{"formula": "TiSi2", "sg": "Fddd", "case": "dissolved Sb, rich limits set by the pure elements or spontaneous vacancies, ignoring other compounds", "xc": "optB86b-vdW on r2SCAN geometries", "remark": "the same calculation in r2SCAN missed its lab check", "equilibrium activation energy of diffusion by Si vacancies, from its most stable site (Ti-rich) [eV]": 2.11, "equilibrium activation energy of diffusion by Si vacancies, from its most stable site (Si-rich) [eV]": 2.94}
{"formula": "ZrSi2", "sg": "Cmcm", "case": "dissolved Pt, rich limits set by the pure elements or spontaneous vacancies, ignoring other compounds", "xc": "RPBE on r2SCAN geometries", "remark": "the same calculation in r2SCAN missed its lab check", "equilibrium activation energy of diffusion by Si vacancies, from its most stable site (Zr-rich) [eV]": 1.87, "equilibrium activation energy of diffusion by Si vacancies, from its most stable site (Si-rich) [eV]": 2.70}
{"formula": "RuSi", "sg": "Pm-3m", "case": "dissolved Re, rich limits set by the pure elements or spontaneous vacancies, ignoring other compounds", "xc": "RPBE on r2SCAN geometries", "remark": "the same calculation in r2SCAN missed its lab check; may not be converged with the cell's size; this route is in doubt", "equilibrium activation energy of diffusion by Si vacancies, from its most stable site (Ru-rich) [eV]": 4.61, "equilibrium activation energy of diffusion by Si vacancies, from its most stable site (Si-rich) [eV]": 6.02}
{"formula": "Nb1 Si2", "sg": "P6222, hexagonal", "case": "solute K atoms, Δμi ≤ 0 and vacancy E_f ≥ 0 as the only bounds on the rich limits, no limits from other compounds", "xc": "r2SCAN", "remark": "this method missed its lab check", "equilibrium activation energy of diffusion by Si vacancies, from its most stable site (Nb-rich) [eV]": 1.72, "equilibrium activation energy of diffusion by Si vacancies, from its most stable site (Si-rich) [eV]": 3.06}
{"formula": "TiSi", "sg": "Pnma", "case": "dissolved La, rich limits set by the pure elements or spontaneous vacancies, ignoring other compounds", "xc": "RPBE on r2SCAN geometries", "remark": "the same calculation in r2SCAN missed its lab check; this route is in doubt", "equilibrium activation energy of diffusion by Si vacancies, from its most stable site (Ti-rich) [eV]": 2.38, "equilibrium activation energy of diffusion by Si vacancies, from its most stable site (Si-rich) [eV]": 6.82}
{"formula": "Co1 Si2", "sg": "Fm-3m, cubic", "case": "solute Ca atoms, Δμi ≤ 0 and vacancy E_f ≥ 0 as the only bounds on the rich limits, no limits from other compounds", "xc": "optB86b-vdW on r2SCAN geometries", "remark": "the same calculation in r2SCAN missed its lab check; this route is in doubt", "equilibrium activation energy of diffusion by Si vacancies, from its most stable site (Co-rich) [eV]": 1.85, "equilibrium activation energy of diffusion by Si vacancies, from its most stable site (Si-rich) [eV]": 2.52}